Computed values

[TASK] one Si atom replacing C in the vicinity of the SiO2/4H-SiC(1-100) interface, interface 2, 1.0 Å deep in SiC (4H polytype), site with Si coordination number 4 (remark: one site in one model; one charge is only metastable; its rebonding leaves an atom further out short of a bond; the same calculation in HSE06 missed its lab check): thermodynamic transition level ε(+2/+1) relative to the 4H-SiC valence band maximum = -0.43 eV